GGA-PBE run on NbW in Cmmm, No. 65 finished: DOS near EF (about ±0.2 eV) = 0.648 states/eV per atom, Fermi-surface average of vF = 7.166 10⁵ m/s
GGA-PBEsol run on ZnWO4 in P2/c, No. 13, (001) face, 5.0-Å-thick slab finished: E_vac − E_VBM = 7.92 eV
GGA-PBEsol run on ZrPdSn in F-43m, (110) surface, 8.9 Å film finished: surface energy γ = 1.89 J/m2
GGA-PBEsol run on ZrSiC2 in P6_3mc, No. 186, (11-20) face, 4.9-Å-thick slab (remark: doubtful: the cells may differ in a second way, such as a distortion that only some of them made, so their differences needn't come from the stated change) finished: average nearest-neighbor distance = 1.912 angstrom, shortest interatomic distance d_min = 1.786 angstrom
PBE+D3(BJ) run on WMoS2Se2 in P-6m2, No. 187, Sc substituting for Mo, substitution level 1/4 finished: lattice parameter along the a axis = 3.275 angstrom, cell parameter along the c axis = 12.19 angstrom, average nearest-neighbor distance at the 6-coordinate dopant site = 2.501 angstrom, volume change per atom = 1.880 %
r²SCAN run on TiNbRu2 in P4/mmm, No. 123, (110) face, 6.5-Å-thick slab (remark: doubtful) finished: DOS near EF (about ±0.2 eV) = 0.688 states/eV per atom
GGA-PBEsol run on Cd2SSe in P4/mmm, No. 123 finished: heat of formation = -0.50 eV atom⁻¹
GGA-PBEsol run on CoS2 in Pa-3 finished: lattice parameter along the a axis = 5.397 angstrom, density = 5.199 g cm⁻³, average nearest-neighbor distance = 2.206 angstrom, shortest interatomic distance d_min = 2.183 angstrom [observed: a = 5.534 Å (pyrite), density = 4.82 g/cm³ (cattierite, 298 K, X-ray cell volume)]
PET-OMAD-S (machine-learned potential) run on SbVTe4 in Pmn2_1, No. 31 finished: Voigt–Reuss–Hill shear modulus = 9.65 GPa, E_VRH = 25.73 GPa
rev-vdW-DF2 run on Cr3CoS4Br4 in Amm2, No. 38, sheet, thickness 1 layer finished: average nearest-neighbor distance = 2.368 angstrom, out-of-plane distance between the outermost atoms = 5.605 angstrom, lattice parameter along the a axis = 4.631 angstrom, lattice parameter b = 6.936 angstrom
r²SCAN run on 4H-Ge in P6_3/mmc, No. 194, substitutional In atom (site 1 of 2), substitution level 1/32 finished: calculated HOMO-LUMO gap = 0.000 eV
DFT-LDA run on Mg2AlIn in P2/m, Sn substituting for Al, 1 in 8 (remark: doubtful: it includes the strain energy of another functional's geometry) finished: substitutional energy = -0.42 eV
GGA-PBEsol run on WMo2 in P-3m1, Zr substituting for W, 1 in 9 finished: substitutional energy = -0.12 eV
DFT-LDA run on Mg2SnSiN4 in I-4, No. 82 (remark: doubtful: it includes the strain energy of another functional's geometry) finished: heat of formation = -1.17 eV atom⁻¹
DFT-LDA run on WMoSe4 in C2/m, No. 12, sheet, 3L finished: cleaving energy = 0.30 J/m2
PBE+D3(BJ) run on hexagonal close-packed Zn, (0001) face, 4.9-Å-thick slab finished: DOS near EF (about ±0.2 eV) = 0.288 states/eV per atom
PBE+D3(BJ) run on Hf2ZrS2Se4 in P3m1, No. 156, As substituting for Se (site 3 of 4), substitution level 1/16 finished: lattice parameter along the a axis = 3.678 angstrom, cell parameter along the c axis = 17.75 angstrom, average nearest-neighbor distance at the 3-coordinate dopant site = 2.659 angstrom, volume change per atom = -1.166 %
GGA-PBEsol run on In3GaP4 in P-43m, No. 215, neutral In antisite on the P site, 32-atom supercell, elemental reference states finished: E_f = 2.71 eV
r²SCAN run on CsCl-type LuAu, (110) face, 10.0-Å-thick slab (remark: doubtful: it includes the strain energy of another functional's geometry) finished: surface energy γ = 1.17 J/m2
GGA-PBE run on ZrTiC2 in P4/mmm, No. 123, neutral missing C atom (next to 2 Ti and 4 Zr), 32-site supercell finished: avg. 1NN radial relaxation around the defect (+ outward, − inward) = 0.071 angstrom, maximum host-atom displacement = 0.135 angstrom
GGA-PBE run on Co2Cu in I4/mmm, neutral Cu-on-Co antisite, 27-atom cell finished: avg. 1NN radial relaxation around the defect (+ outward, − inward) = 0.016 angstrom, maximum host-atom displacement = 0.025 angstrom
DFT-LDA run on η-MgZn2 in P63/mmc, (10-10) surface, 13.4 Å film finished: work function φ = 3.66 eV
PET-OMat-S (machine-learned potential) run on SiGe in P3m1, No. 156, neutral Cu interstitial, 32-site supercell, μ_Ge at the Ge-rich limit finished: E_f = 1.52 eV
GGA-PBE run on SnSi3C4 in P-43m, No. 215, neutral C antisite on the Si site, 32-site supercell finished: avg. 1NN radial relaxation around the defect (+ outward, − inward) = -0.225 angstrom, maximum host-atom displacement = 0.226 angstrom